First-principles data

With RPBE//rev-vdW-DF2, we obtain for the surface reaction Mo(N(CH3)2)4(ads) → Mo(CH3NCH2)(N(CH3)2)3(ads) + H(ads) on Mo(110) at a preadsorbed O coverage of 11.4 nm⁻² (1.75 nm² cell) (remark: the layer has a lower arrangement that the search missed; any barrier to entering the layer is left out) an energy of the transition state relative to the gas-phase reactant of 1.26 eV.

With RPBE//rev-vdW-DF2, we obtain for CH3CH2OH* → CH3CH2O* + H* on EtCp-precovered Ru(0001) (1.9 EtCp/nm²) (1.59 nm² cell) (remark: any barrier to entering the layer is left out) an energy of the transition state relative to the gas-phase reactant of 1.03 eV.